Computed values

crystal  space group  case  functional  remark  result  experiment
ordered In0.4Ga0.6P0.4As0.6  Imm2, no. 44  +2% biaxial strain parallel to (001), zero out-of-plane strain  HSE06  -  lowest Γ-point phonon frequency excluding acoustic modes (imaginary reported as negative) 53.79 cm-1  -
Cd2InN  R-3m, no. 166  -  r2SCAN+SOC  -  formation energy 0.34 eV per atom  -
LaNiSi2  R3m, no. 160  constrained to the SrNiSi2 lattice  PBEsol  -  intrinsic resistivity at 300 K 40.8 μΩ·cm  -
ordered Mg0.75Cd0.125Zn0.125Se  P4/mmm, no. 123  -  MACE-MPA-0 (machine-learned potential)  without LO-TO splitting  maximum zone-center phonon frequency (no LO-TO splitting) 243 cm-1  -
Ti2GeC  R3m, no. 160  -  RPA@r2SCAN  -  formation energy -0.78 eV per atom  -
MgCd2S3  P-3m1  +4.5% biaxial strain in the (0001) plane  r2SCAN+D3(BJ)  -  elastic strain energy 34.18 meV/atom; mean in-plane stress σ∥ (positive = tensile) 6.046 GPa  -
K2CuF2Br2  C2/m, no. 12  -  HISS  without LO-TO splitting  maximum zone-center phonon frequency (no LO-TO splitting) 545 cm-1  -
L12 FePd3  -  -  r2SCAN+rVV10  -  density of electronic states g(E) within roughly 0.2 eV on either side of the Fermi level 0.604 states/eV per atom; average Fermi velocity 3.927 10⁵ m/s; spin polarization around the Fermi energy -47.31 %; largest atomic spin magnetic moment 3.499 Bohr magnetons  ordered moment 2.7 μB (Cu3Au type, for Fe)
RhAgCu2  Fm-3m, no. 225  -  PBEsol  -  Voigt–Reuss–Hill shear modulus 45.86 GPa; isotropic Young's modulus in the Voigt–Reuss–Hill (VRH) scheme 126.7 GPa; Poisson's ratio νH in the Hill approximation 0.381  -
Ta5Ag  P2/m  -  BEEF-vdW  -  density of electronic states g(E) within roughly 0.4 eV on either side of the Fermi level 1.053 states/eV per atom  -
SrScAg2  P4/mmm, no. 123  -  MS-B86bl  -  formation energy -0.26 eV per atom  -
CaRu2SiGe  I4mm  -  HSE06  -  density of electronic states g(E) within roughly 0.2 eV on either side of the Fermi level 0.207 states/eV per atom; Voigt–Reuss–Hill shear modulus 65.82 GPa; isotropic Young's modulus in the Voigt–Reuss–Hill (VRH) scheme 165.6 GPa; c11 226.2 GPa; c12 78.24 GPa; c13 70.84 GPa  -
CsKCu2Cd2S4  Cmm2  -  PBEsol  doubtful: the cell and its end members may not have kept one structure  mixing energy relative to CsCuCdS2 and KCuCdS2 in the Cmme structure 5.357 meV/atom  -
HfVAl2  P4/mmm, no. 123  -  PBEsol  -  c13 98.57 GPa; c33 182.9 GPa; c44 120.1 GPa; direction-averaged Drude plasma frequency 4.588 eV; ωp (basal plane) 4.480 eV; Drude ħω_p (c-axis component) 4.797 eV  -
YZnSn2  P4/nmm, no. 129  -  HISS  -  lowest Γ-point phonon frequency excluding acoustic modes (imaginary reported as negative) 61.40 cm-1  -
Ga3PBi2  P3m1, no. 156  -  PET-OMAD-S (machine-learned potential)  without LO-TO splitting  maximum zone-center phonon frequency (no LO-TO splitting) 321 cm-1  -
K2SeI4  I4/mmm, no. 139  -  r2SCAN  -  lowest Γ-point phonon frequency excluding acoustic modes (imaginary reported as negative) 31.98 cm-1; ⟨ε∞⟩ 4.077; polarization-averaged long-wavelength refractive index 2.019  -
Re3Si4  I4/mmm, no. 139  -  HSE06  -  cell volume per atom 12.9 A^3/atom  -
matlockite-type PbFBr  -  -  vdW-DF3-opt1  -  formation energy -1.89 eV per atom  -
dimanganese phosphide (Mn2P)  I4/mcm, no. 140  -  r2SCAN  -  density of electronic states g(E) within roughly 0.2 eV on either side of the Fermi level 1.048 states/eV per atom  -
Sr2ZrFeO6  Fm-3m, no. 225  -  PET-OMat-S (machine-learned potential)  -  lowest Γ-point phonon frequency excluding acoustic modes (imaginary reported as negative) -124.5 cm-1  -
lutetium arsenate (LuAsO4)  I4_1/amd, no. 141  -  r2SCAN  -  formation energy -2.61 eV per atom  -
ZrV5N6  P-3m1, no. 164  -  PBEsol+DMFT  -  theoretical band gap 0.00 eV  -
Sr2STe  P4/mmm  -  r2SCAN  -  cell volume per atom 33.0 A^3/atom  -